First-principles data

[r2SCAN+rVV10] La2Co [C2/m]: formation energy = 0.02 eV/atom
[r²SCAN] LuTa3O9 [P2_1]: formation energy = -3.29 eV/atom
[r2SCANh] zinc blende magnesium sulfide: formation energy = -1.68 eV/atom; vs experiment: MgS (Fm-3m): formation enthalpy = -346 kJ/mol (298.15 K)
[r²SCAN] Mg3HfCu8 [P3m1]: formation energy = -0.14 eV/atom
[r²SCAN] Cs2Rh3S6 [C2/m]: formation energy = -0.81 eV/atom
[r²SCAN] La2Pd6B [Fm-3m]: formation energy = -0.75 eV/atom
[r2SCAN+rVV10] ScWSi [Pnma]: formation energy = -0.58 eV/atom
[HSE] C-type lutetium pyrosilicate: formation energy = -3.35 eV/atom